With r²SCAN, we obtain for SrO2 (Immm, no. 71) a field gradient Vzz (Sr) of -4.19 ×10²¹ V/m², a field gradient's asymmetry (Sr) of 0.88, a quadrupole coupling size (Sr) of 30.9 MHz, a highest NQR line (Sr) of 4.80 MHz, a field gradient Vzz (O) of 30.2 ×10²¹ V/m² and a field gradient's asymmetry (O) of 0.08. Calculations on CuSc6Se3S2 (C2/m, no. 12) with r²SCAN yield a field gradient Vzz (Cu) of 0.53 ×10²¹ V/m², a field gradient's asymmetry (Cu) of 0.97, a quadrupole coupling size (Cu) of 2.80 MHz, a highest NQR line (Cu) of 1.61 MHz, a field gradient Vzz (S) of -0.17 ×10²¹ V/m² and a field gradient's asymmetry (S) of 0.83.